Simulation summary

With GFN1-xTB (tight binding), we obtain for trigonal ordered Si0.25Ge0.75 (space group P3m1) (+1.5% biaxial strain parallel to (0001)) an E_strained − E_unstrained of 4.899 meV/atom and a mean in-plane stress (negative in compression) of 2.154 GPa. Calculations on orthorhombic TaNbO5 (space group Pmn21) (+1.5% uniaxial deformation along [001]) with r2SCAN meta-GGA yield an E_strained − E_unstrained of 2.117 meV/atom and a uniaxial stress (tension positive) of 3.426 GPa. With GGA-PBE, we obtain for orthorhombic ordered Hf0.75Ti0.25O2 (space group C222) (+2% biaxial strain parallel to (001)) an E_strained − E_unstrained of 6.036 meV/atom and a mean in-plane stress (negative in compression) of 3.752 GPa. Calculations on w-BN ((10-10)-plane biaxial strain: -3%, cell clamped out of plane) with GGA-PBEsol yield an E_strained − E_unstrained of 38.30 meV/atom and a mean in-plane stress (negative in compression) of -36.45 GPa. Calculations on orthorhombic Si2GeO6 (space group C222) (+3% biaxial strain parallel to (001)) with rigid-ion Morse (force field) yield an E_strained − E_unstrained of 10.59 meV/atom and a mean in-plane stress (negative in compression) of 3.766 GPa. Calculations on rhombohedral FeNi2TeO6 (space group R3) ((0001)-plane biaxial strain: +2%, cell clamped out of plane) with PET-OMat-S (machine-learned potential) (remark: not the ground state) yield an E_strained − E_unstrained of 10.02 meV/atom and a mean in-plane stress (negative in compression) of 6.945 GPa. With MACE-MPA-0+D3(BJ) (machine-learned potential), we obtain for monoclinic ordered Hf0.5Ti0.5O2 (space group Pc) (+0.5% uniaxial deformation along [100]) an E_strained − E_unstrained of 0.235 meV/atom and a uniaxial stress (tension positive) of 1.379 GPa. Calculations on trigonal HfZr2S6 (space group P-3m1) (-1.5% biaxial strain parallel to (0001)) with PET-OMat-S+D3(BJ) (machine-learned potential) yield an E_strained − E_unstrained of 6.578 meV/atom and a mean in-plane stress (negative in compression) of -3.719 GPa. Calculations on hexagonal ordered Hg0.5Zn0.5S (space group P63mc) (+2.25% uniaxial deformation along [1-100]) with Stillinger-Weber (force field) yield an E_strained − E_unstrained of 3.027 meV/atom and a uniaxial stress (tension positive) of 1.951 GPa. Calculations on orthorhombic CuGaAsBr (space group I212121) ([100], [010] shear strain component = +1.12%) with MACE-MPA-0 (machine-learned potential) yield an E_strained − E_unstrained of 0.202 meV/atom and a shear stress σs of 0.233 GPa. Calculations on B1 TaC (+1.5% uniaxial deformation along [111]) with DFT-LDA (remark: doubtful: it includes the strain energy of another functional's geometry) yield an E_strained − E_unstrained of 6.517 meV/atom. Calculations on tetragonal Pd5CdAs (space group P4/mmm) (-2.25% uniaxial deformation along [001], cell otherwise fixed) with MACE-MPA-0 (machine-learned potential) yield an E_strained − E_unstrained of 5.368 meV/atom and a uniaxial stress (tension positive) of -4.696 GPa. Calculations on hexagonal TaGe2 (space group P6222) (+1.5% uniaxial deformation along [0001]) with PET-OMat-S (machine-learned potential) yield an E_strained − E_unstrained of 2.692 meV/atom and a uniaxial stress (tension positive) of 3.535 GPa. With PET-OMat-S (machine-learned potential), we obtain for monoclinic Pt2Pd3RuSi3 (space group Pm) (-1.5% uniaxial deformation along [100]) an E_strained − E_unstrained of 1.442 meV/atom and a uniaxial stress (tension positive) of -2.071 GPa. With GGA-PBEsol, we obtain for monoclinic Ti3GeO8 (space group Cm) (-1.5% biaxial strain parallel to (100)) an E_strained − E_unstrained of 4.573 meV/atom and a mean in-plane stress (negative in compression) of -4.247 GPa. With SevenNet-0 (machine-learned potential), we obtain for trigonal MnFe2 (space group P-3m1) (-1.5% biaxial strain parallel to (10-10)) an E_strained − E_unstrained of 1.070 meV/atom and a mean in-plane stress (negative in compression) of -0.764 GPa. With GFN1-xTB (tight binding), we obtain for tetragonal ordered PbS0.2Se0.8 (space group I4/mmm) (-2.25% biaxial strain parallel to (110)) an E_strained − E_unstrained of 25.65 meV/atom and a mean in-plane stress (negative in compression) of -7.557 GPa. Calculations on monoclinic ordered Hg0.375Zn0.625Se (space group Pm) ((001)-plane biaxial strain: +2%, cell clamped out of plane) with DFT-LDA yield an E_strained − E_unstrained of 8.290 meV/atom and a mean in-plane stress (negative in compression) of 2.651 GPa. Calculations on hexagonal WMoS2Se2 (space group P-6m2) (-1.5% biaxial strain parallel to (0001)) with PET-OMat-S+D3(BJ) (machine-learned potential) yield an E_strained − E_unstrained of 6.570 meV/atom and a mean in-plane stress (negative in compression) of -3.860 GPa. Calculations on corundum-type Ga2O3 (-1.2% uniaxial deformation along [0001]) with GGA-PBE yield an E_strained − E_unstrained of 1.316 meV/atom and a uniaxial stress (tension positive) of -3.224 GPa. With vdW-DF-cx, we obtain for tetragonal BaO2 (space group I4/mmm) (+2% biaxial strain in the (110) plane, other dimensions held) an E_strained − E_unstrained of 6.947 meV/atom and a mean in-plane stress (negative in compression) of 3.160 GPa. Calculations on RuFeTe2Se2 (space group P2/m) (+1.5% biaxial strain in the (100) plane, other dimensions held) with GGA-PBE (remark: doubtful) yield an E_strained − E_unstrained of 6.954 meV/atom and a mean in-plane stress (negative in compression) of 3.663 GPa. With PET-OMat-S (machine-learned potential), we obtain for rhombohedral ordered ZnS0.8Se0.2 (space group R3m) (+2% uniaxial deformation along [0001]) an E_strained − E_unstrained of 2.805 meV/atom and a uniaxial stress (tension positive) of 2.172 GPa. Calculations on WS2 (space group P63/mmc) (+1% uniaxial strain along [11-20]) with PBE+D3(BJ) yield an E_strained − E_unstrained of 1.270 meV/atom and a uniaxial stress (tension positive) of 2.308 GPa. Calculations on monoclinic Mg5ZnO6 (space group P2/m) ([001], [100] shear strain component = +1.5%) with rigid-ion Morse (force field) yield an E_strained − E_unstrained of 0.656 meV/atom and a shear stress σs of 1.479 GPa. Calculations on HfSn2 (space group P6222) (+1.2% biaxial strain in the (0001) plane) with GGA-PBEsol (remark: doubtful) yield an E_strained − E_unstrained of 4.530 meV/atom. Calculations on cubic Li3Bi ((001)-plane biaxial strain: +2.4%, cell clamped out of plane) with CHGNet 0.3.0 (machine-learned potential) yield an E_strained − E_unstrained of 3.174 meV/atom and a mean in-plane stress (negative in compression) of 0.938 GPa. With rSCAN, we obtain for monoclinic ordered SnSe0.5Te0.5 (space group Cm) (+1.5% uniaxial deformation along [001], cell otherwise fixed) an E_strained − E_unstrained of 1.509 meV/atom and a uniaxial stress (tension positive) of 1.060 GPa. Calculations on trigonal Ti5NbN6 (space group P-3m1) (+1.5% uniaxial deformation along [1-100]) with SevenNet-0 (machine-learned potential) yield an E_strained − E_unstrained of 1.689 meV/atom and a uniaxial stress (tension positive) of 3.676 GPa. With SevenNet-0 (machine-learned potential), we obtain for rhombohedral CdSnS3 (space group R32) ([0001], [11-20] shear strain component = +1.5%) an E_strained − E_unstrained of 0.199 meV/atom and a shear stress σs of 0.186 GPa. Calculations on tetragonal ordered W0.5Mo0.5O3 (space group P4cc) (-1.5% biaxial strain parallel to (001)) with PET-OMat-S (machine-learned potential) yield an E_strained − E_unstrained of 2.972 meV/atom and a mean in-plane stress (negative in compression) of -2.396 GPa. With r²SCAN+rVV10, we obtain for CuI-V (+2% uniaxial deformation along [110]) an E_strained − E_unstrained of -0.137 meV/atom and a uniaxial stress (tension positive) of -0.071 GPa.